Simulation summary

## a-InGaZnO4 obtained at a quenching rate of 3 K ps⁻¹, O atom (bonded to 2 In and 1 Zn; 3.66 Å from the defect) at an O vacancy holding one H (charge -1; as H on metal; the missing O was bonded to 2 In and 1 Zn; nearest metals In at 1.8 Å, In at 1.8 Å, Zn at 2.0 Å, Ga at 3.0 Å and Ga at 3.4 Å)
HSE06 on r2SCAN geometries results
remark: such values missed their lab check; a learned potential made the glass; metals trap two of the electrons, and in HSE06 such forms are almost never as stable as charge +1
¹⁷O QCC (C_Q): 4.79 MHz

## amorphous SiO2 (low density), one H2 molecule, deepest energy well in a single cell, centered 3.11 Å from the closest atom of the undisturbed matrix, with a closest contact of 2.77 Å between H and O
r2SCAN on r2SCAN+rVV10 geometries results
remark: not checked against measurements; the glass is a bond-switching model
incorporation energy E_inc (free-gas reference, negative means bound): -0.04 eV

## diamond cubic Si (Fd-3m), interstitial Hf, charge +1, spin 3/2, about Td symmetry, nucleus: Si with 4 Si at 2.36 Å, 8.06 Å from the atom with the most spin, mean of 24 alike
HSE06 results
remark: the isotropic part lacks core polarization
²⁹Si principal hyperfine coupling constant (smallest in magnitude): -2.27 MHz
median-magnitude eigenvalue of A(²⁹Si): -2.31 MHz
largest-magnitude principal value of the ²⁹Si hyperfine tensor: -2.50 MHz